First-principles data

Calculations on gaseous ZrCpH2 (name: (cyclopentadienyl)dihydridozirconium) with binary-encounter-Bethe (BEB) theory on Hartree-Fock orbitals with an ωB97M-V threshold (remark: not checked against measurements; Hartree-Fock's electronic state may differ from DFT's) yield an electron-impact total ionization cross section (TICS) at 8 eV of 0.258 Å², an electron-impact total ionization cross section (TICS) at 10 eV of 0.712 Å², an electron-impact total ionization cross section (TICS) at 12 eV of 2.08 Å², an electron-impact total ionization cross section (TICS) at 15 eV of 4.15 Å², an electron-impact total ionization cross section (TICS) at 20 eV of 7.70 Å² and an electron-impact total ionization cross section (TICS) at 30 eV of 12.4 Å².

With DFT-LDA, we obtain for oxygen-deficient Mg-doped rutile TiO2 (1 Ti-site Mg and 1 O vacancy in 16 f.u.) (lowest arrangement found, stress-free, space group Cm, the ideal rutile cell's axes a ≤ b, single domain at 0 K and fixed strain) (remark: the same calculation in r2SCAN+rVV10 missed its lab check; undoped rutile TiO2 comes out much too soft) a secant permittivity along b between ±1 MV/cm of 117, a polarisation response to a 1 MV/cm field along b, in the less polarisable sense of 9.92 μC/cm2, a b-axis energy storage density (ESD) at 1 MV/cm in the stiffer sense of 4.64 J/cm³, an induced polarization ΔP at E = 1 MV/cm in the more polarizable sense of b of 10.69 μC/cm2 and a stored energy density U under an electric field of 1 MV/cm in the more polarizable sense along b of 5.06 J/cm³.

With r²SCAN on HSE06 geometries, we obtain for a gallium vacancy defect neighboring hydrogen in an interstitial position in monoclinic IGZO in P2/m, No. 10 (Ga and Zn ordered in rows, charge -1, spin 1/2, about C1 symmetry) (remark: this charge is never the stable one) a combined contribution of all gallium atoms to the net spin magnetisation of -0.01 electrons, a combined contribution of all hydrogen atoms to the net spin magnetisation of 0.00 electrons, a combined contribution of all indium atoms to the net spin magnetisation of 0.00 electrons, a combined contribution of all oxygen atoms to the net spin magnetisation of 0.95 electrons and a combined contribution of all zinc atoms to the net spin magnetisation of 0.06 electrons.

Calculations on an O vacancy holding one H (charge -1; with two electrons trapped on metals) in amorphous Ga-Zn oxide (Ga:Zn = 2:1) with DFT (r2SCAN) (remark: not checked against measurements; a learned potential made the glass; without the cell's charged background, about 0.2 eV higher per unit of positive charge; with the core hole its sign may differ; some sites include a lasting rearrangement of the glass; most sites are probably less stable than at charge +1) yield an initial-state O 1s BE shift (avg. over O within 4 Å of the defect vs. same atoms without it, avg. of 6 sites) of -0.09 eV, an initial-state chemical shift of the O 1s binding energy (average for neighbouring O atoms up to 4 Å from the defect, relative to their own defect-free values, lower end of the range over 6 sites) of -0.25 eV and a maximum over 6 defect sites of the mean initial-state O 1s core-level binding-energy shift of O atoms within 4 Å of the defect, relative to the same atoms without the defect of 0.19 eV.

Calculations on the reaction SiHCl3(g) → SiHCl2* + Cl* (dissociative adsorption; SiHCl2 goes to the Ge atom and Cl to the Si atom) at two bonded surface atoms (bare Si and bare Ge) on otherwise hydrogen-covered silicon (110) surface (1.25 nm² cell) with transition-state theory on r²SCAN+rVV10 (remark: this method missed its lab check on barriers) yield a log10[k(800 °C)/s⁻¹], starting from the adsorbed state of 10.3 and a log10[k(1000 °C)/s⁻¹], starting from the adsorbed state of 10.5.

Calculations on an unsupported (001) nanosheet comprising 6 cationic layers of orthorhombic Pca21-ZrO2 (polar axis c, with 1 × (O replaced by 2 F) on each face per 27 Å² cell, faces named by its polarization as cut) with LDA on r²SCAN+rVV10 geometries (remark: not checked against measurements) yield a polymorph energy of the bulk from which the slab was cut, measured from the monoclinic (P21/c) bulk of 40.1 meV per cation.

Calculations on rock salt AlN with Ca on 18.8% of the cation sites and compensating vacancies on 6.25% of the N sites (stress-free, one quasi-random Al39Ca9N45 cell) with DFT-LDA (remark: the same calculation in r2SCAN+rVV10 missed its lab check) yield an energy above the wurtzite phase of 181.0 meV per formula unit.

Calculations on the band of the Mo-Cl stretch of Cl bonded to Mo and Ru (one mode per cell) at the reacting site after the step MoOCl4 → MoOCl3* + Cl* on Ru(0001) (clean) (1.0 nm² cell) with rev-vdW-DF2 (remark: not checked against measurements; the product may have lower forms) yield an infrared intensity I⊥ (per cell, field perpendicular to the surface plane) of 1.5 km/mol.